DFT results

H_i close to the Ge(001)–GeO2 boundary, 1.7 Å into the amorphous GeO2 from interface 1, bonded to 1 O at charge +1, bonded to 1 H at charge -1 | TASK (remark: one site in one model; shallow levels aren't counted; its rebonding leaves an atom further out short of a bond; the defect moves or rebonds away from this site; its depth differs with its charge) | charge state stable for all Fermi levels in the Ge band gap -1 e